Calculations on a surface N atom (bonded to 2 H and 2 Si; donating an H bond to Cl; 1.0 Å below the adsorbate-free surface's top heavy atom) beside reacted HCl (split into Cl (with no bond to the surface) and H (on N)) on amorphous Si3N4 with 4.3 NH2 and 4.3 NH per nm² (coverage 0.86 per nm²) with HSE06 ΔSCF on r2SCAN+rVV10 geometries (remark: its lab check passed, but had no case like this; one small patch, and a learned potential made the glass; the surface is metastable, as it has a lower form; other products may be lower) yield a N 1s binding energy (referenced to the vacuum level of the adsorbate-free surface, calibrated to one measured line) of 403.43 eV and a ΔEB(N 1s) relative to the substrate line of 2.36 eV.
With r2SCAN ΔSCF on r2SCAN+rVV10 geometries, we obtain for an N atom (bonded to 2 C, and to Si of the surface) of intact adsorbed imidazole on F-terminated amorphous SiO2 (4.1 F nm⁻²) (surface concentration Γ = 0.69 nm⁻²) (remark: its lab check passed, but had no case like this; one small patch, and a learned potential made the glass; the surface is metastable, as it has a lower form) a N 1s binding energy (referenced to the vacuum level of the adsorbate-free surface, calibrated to one measured line) of 406.70 eV.